First-principles data

* Al2PtMn2 (space group No. 12): r2SCAN+rVV10 formation energy from the elements -0.54 eV atom⁻¹
* Sr6Bi2O9 (space group P2): r2SCAN meta-GGA formation energy from the elements -2.44 eV atom⁻¹
* PaAs (space group Fm-3m): r2SCAN meta-GGA formation energy from the elements -1.21 eV atom⁻¹
* WRbF7 (space group No. 160): HSE06 hybrid DFT formation energy from the elements -2.85 eV atom⁻¹
* Nb2CCl2 (space group No. 166): r2SCAN+rVV10 formation energy from the elements -1.16 eV atom⁻¹
* BiGa5Ba5 (space group No. 187): r2SCAN meta-GGA formation energy from the elements -0.67 eV atom⁻¹
* Li47N11Te7 (space group No. 1): r2SCAN meta-GGA formation energy from the elements -0.68 eV atom⁻¹
* TiHf2S6 (space group No. 162): r2SCAN+D4 formation energy from the elements -1.70 eV atom⁻¹
* GaSr2SbO6 (space group No. 14): DFT (PBE) formation energy from the elements -2.18 eV atom⁻¹
* Hf2WO7 (space group P-3): DFT (PBE) formation energy from the elements -2.86 eV atom⁻¹
* LiBe2FeO4 (space group I212121): r2SCAN+U formation energy from the elements -2.36 eV atom⁻¹
* NpBi2O6Cl (space group No. 147), ISPIN = 1: r2SCAN+rVV10 formation energy from the elements -1.79 eV atom⁻¹
* ZrYF7 (space group No. 4): r2SCAN meta-GGA formation energy from the elements -4.22 eV atom⁻¹
* Ta3TiO6 (space group No. 148): DFT (PBE) formation energy from the elements -2.55 eV atom⁻¹
* GaRh4Co3 (space group No. 229): r2SCAN meta-GGA formation energy from the elements -0.19 eV atom⁻¹
* Ni3Al2F15 (space group Cm): r2SCAN+U formation energy from the elements -2.59 eV atom⁻¹
* ordered TiNI0.5Cl0.5 (space group No. 59): r2SCAN meta-GGA formation energy from the elements -1.57 eV atom⁻¹
* TcCoO3 (space group No. 148): r2SCAN meta-GGA formation energy from the elements -1.44 eV atom⁻¹
* BiB2AsO6 (space group No. 7): r2SCAN meta-GGA formation energy from the elements -1.90 eV atom⁻¹
* Ni2NaH3S2O10 (space group No. 12): r2SCAN+U formation energy from the elements -1.54 eV atom⁻¹
* Mn2KAsS (space group No. 62): r2SCAN meta-GGA formation energy from the elements -0.86 eV atom⁻¹
* Na2ScF5 (space group Cmcm): r2SCAN meta-GGA formation energy from the elements -3.62 eV atom⁻¹
* FeBa2N3 (space group No. 64): r2SCAN meta-GGA formation energy from the elements -0.63 eV atom⁻¹
* Ni3Pr4O10 (space group No. 139): r2SCAN+U formation energy from the elements -2.62 eV atom⁻¹